With harmonic transition-state theory on rev-vdW-DF2, we obtain for the reaction Si2H6* → 2 SiH3* on Rh(211) precovered with 1.7 hfac per nm² (1.78 nm² cell, hfac: hexafluoroacetylacetonate) (remark: this method missed its lab check on clean surfaces' barriers; an adsorbed state may be short-lived; only a state on top of the layer, and a chemisorbed one may have been missed; it may split as it lands; the layer has a lower arrangement that the search missed; the layer rearranges into a higher form than its reference, and a lower one may exist; the search may have missed a lower arrangement of the layer; the path may rise further; only an estimate, as no saddle converged) a log10 of the forward rate constant in s⁻¹ (200 °C) of 9.2, a log10 of the forward rate constant in s⁻¹ (300 °C) of 9.7 and a log10 of the forward rate constant in s⁻¹ (400 °C) of 10.0.